First-principles data

Crystal & Symmetry & Case & Theory & Remark & Result & experimental value \\
\hline
LiFe$_5$O$_8$ & R-3m, No. 166 & - & r2SCAN+U & - & largest atomic magnetic moment 3.95 μ_B; μ_0M_s 0.40 T; energetic preference for ferromagnetism over the lowest-lying alternative ordering -258.4 meV per magnetic atom & LiFe5O8 (P4332): saturation magnetisation = 0.39 T (saturation) \\
cubic Eu3PbN & Pm-3m, #221 & - & r2SCAN+rVV10 & - & formation energy per atom -1.03 eV per atom & - \\
MnCrI$_5$ & P-1, No. 2 & - & r2SCAN+U+rVV10 & - & volume 33.6 A^3/atom & - \\
HfRhIn & F-43m & - & DFT-r2SCAN & - & calculated density 10.41 g cm⁻³; decomposition energy ΔE$_d$ (compound minus competing phases) 217 meV/atom; cohesive energy of the solid 5.24 eV per atom; density of states at the Fermi energy 1.44 per eV per atom & - \\
Sr$_6$NiZnSn & Immm, No. 71 & - & DFT-r2SCAN & - & volume 36.0 A^3/atom & - \\
La2ReO5 & C2/m & - & DFT-r2SCAN & - & calculated density 7.46 g cm⁻³; decomposition energy ΔE$_d$ (compound minus competing phases) 15 meV/atom; cohesive energy of the solid 6.75 eV per atom & - \\
Ta$_4$WB$_5$ & Cmcm, No. 63 & - & DFT-PBE & - & net magnetic moment μ 0.00 μB/atom & - \\
Li$_{14}$N$_5$ & C2, No. 5 & - & DFT-r2SCAN & - & calculated density 1.27 g cm⁻³; decomposition energy ΔE$_d$ (compound minus competing phases) 44 meV/atom; cohesive energy of the solid 2.82 eV per atom; density of states at the Fermi energy 0.24 per eV per atom & - \\
orthorhombic Co$_2$Si & - & - & DFT-PBEsol & - & calculated density 7.88 g cm⁻³; density of states at the Fermi energy 0.84 per eV per atom & density = 7.28 g/cm³ (C37) \\
tetragonal CuFe2AuTe4 & I-42m, #121 & - & DFT-r2SCAN & - & calculated density 6.84 g cm⁻³; decomposition energy ΔE$_d$ (compound minus competing phases) 22 meV/atom; cohesive energy of the solid 3.33 eV per atom & - \\
Mn$_2$FeF$_6$ & C2/m, No. 12 & - & DFT-PBE & - & calculated density 4.00 g cm⁻³; decomposition energy ΔE$_d$ (compound minus competing phases) 61 meV/atom; cohesive energy of the solid 4.33 eV per atom & - \\
PdPt$_3$Al$_2$ & P2$_1$/m, No. 11 & spin polarization neglected & DFT-PBE & - & computed energy gap 0.00 eV & - \\
Ru$_2$TaSi & Fm-3m, No. 225 & - & DFT-PBE & - & calculated density 11.84 g cm⁻³; decomposition energy ΔE$_d$ (compound minus competing phases) 46 meV/atom; cohesive energy of the solid 7.00 eV per atom; density of states at the Fermi energy 1.19 per eV per atom & - \\
RaBaHf2O6 & P4/mmm & - & DFT-r2SCAN & - & volume 14.8 A^3/atom & - \\
Li$_3$AsF$_6$ & C2/m, No. 12 & - & DFT-r2SCAN & - & volume 11.5 A^3/atom & - \\
MgOsSi & Pnma & (001) surface & DFT-r2SCAN & - & E$_{surf}$ 1.74 J/m² & - \\
BiMnS2Br & C2/m & - & DFT-r2SCAN & - & calculated density 5.71 g cm⁻³; decomposition energy ΔE$_d$ (compound minus competing phases) -3 meV/atom; cohesive energy of the solid 3.38 eV per atom & - \\
LiMnS$_2$ & C2/m, No. 12 & kelvin: 600 & PBEsol+DMFT at 600 K & - & magnetic-ion contribution to the states at the poorer edge of that gap 38 % & - \\
CaRu2 & Fd-3m & - & DFT-r2SCAN & - & largest atomic magnetic moment 0.98 μ_B; μ_0M_s 0.41 T; magnitude of the spin polarisation of the Fermi-level density of states 8 %; energetic preference for ferromagnetism over the lowest-lying alternative ordering 50 meV per magnetic atom & - \\
CrFe$_2$SnGe$_2$ & Amm2, No. 38 & double counting: fixed, kelvin: 600 & PBEsol+DMFT at 600 K with a fixed double counting & - & proportion of states on the magnetic ions at the poorer edge of the DMFT band gap, defined as 0 if the gap is absent or set by a broad band 0.0 % & - \\
Fr$_{2}$BeOsC$_{6}$N$_{6}$ & Fm$\bar{3}$m & - & DFT-HSE06 & - & computed energy gap 5.15 eV & - \\
WMoF$_6$ & P4/mmm, No. 123 & element: Mo & r2SCAN+U (U by linear response) & - & r2SCAN+U band gap (on-site term only, from r2SCAN linear response) 4.07 eV & - \\
RbNbBr$_3$ & P6$_3$/mmc, No. 194 & - & r2SCAN+rVV10 & - & volume 29.9 A^3/atom & - \\
Cs$_2$AgF$_6$ & Cmcm, No. 63 & - & DFT-r2SCAN & the magnetic order is undecided & largest atomic magnetic moment 0.37 μ_B; μ_0M_s 0.07 T; energetic preference for ferromagnetism over the lowest-lying alternative ordering 0.0 meV per magnetic atom & - \\
Sr2NiScO6 & Fm-3m & - & r2SCAN+U & - & largest atomic magnetic moment 0.17 μ_B; μ_0M_s 0.10 T; magnitude of the spin polarisation of the Fermi-level density of states 86 %; energetic preference for ferromagnetism over the lowest-lying alternative ordering 24 meV per magnetic atom & - \\
B4Se3S3 & P63/m & - & DFT-HSE06 & - & computed energy gap 2.51 eV & - \\
LiGdAu$_2$P$_2$ & P-3m1, No. 164 & - & DFT-r2SCAN & - & formation energy per atom -0.82 eV per atom & - \\
MnNiP$_2$ & P2$_1$/m, No. 11 & - & r2SCAN+rVV10 & - & formation energy per atom -0.53 eV per atom & - \\
Ba(ClO$_4$)$_2$ & Fddd, No. 70 & - & DFT-r2SCAN & - & net magnetic moment μ 0.00 μB/atom & - \\
Sr3CdTa8O24 & Pm & - & DFT-HSE06 & - & formation energy per atom -2.98 eV per atom & - \\
CsCoBr$_3$ & P6$_3$/mmc, No. 194 & bands: r2scan, kelvin: 600 & r2SCAN+DMFT on the frontier bands at 600 K, paramagnetic & - & paramagnetic gap from DMFT on the frontier bands 2.3 eV; single-axis long-lived local moment of the paramagnetic phase with the frontier bands treated in DMFT 3 μ_B & - \\
Ba$_2$Ag(PO$_4$)$_2$ & C2/m, No. 12 & - & DFT-HSE06 & - & volume 16.7 A^3/atom & - \\